First-principles data

| crystal | space group | system | theory | surface energy [J/m²] |
|---|---|---|---|---|
| (010) monoclinic PtNiGeSi surface | No. 11 | 5.4 Å film | PBE | 1.35 |